Calculated properties

| formula | symmetry | functional | remark | total magnetic moment per atom [μB/atom] |
|---|---|---|---|---|
| NiSn(BO₃)₂ | No. 13 | r2SCAN+U | - | 0.00 |
| K₂Co₃V₂O₈(OH)₂ | No. 12 | r2SCAN+U | - | 0.00 |
| rubidium lanthanum tantalate | No. 123 | HSE06 hybrid DFT | - | 0.00 |
| Cu₈Ga₇VO₁₆ | No. 12 | r2SCANh | the magnetic order is undecided | 0.06 |
| Y₂InSn₃ | No. 38 | r2SCAN+rVV10 | - | 0.00 |
| Mo2RuP | C2/m | r2SCAN meta-GGA | - | 0.00 |
| Cu₂CdGeTe₂Se₂ | No. 42 | r2SCAN+rVV10 | - | 0.00 |
| ilmenite-type lithium metaarsenate | - | r2SCAN meta-GGA | - | 0.00 |
| Ni₂MnSe₃ | No. 11 | r2SCAN+rVV10 | - | 0.00 |
| Tb₃Al | No. 221 | r2SCAN meta-GGA | 4f moments left out; the magnetic order is undecided | 0.19 |
| SrMg₂Au | No. 63 | r2SCAN meta-GGA | - | 0.00 |
| Sc2TiPt3 | P4/mmm | DFT (PBEsol) | - | 0.00 |